## SrBiO$_2$Br [No. 11]
HSE06 results
theoretical band gap: 4.5 eV

## beta-sodium aluminum hexafluoride [No. 71]
HSE06 results
theoretical band gap: 8.3 eV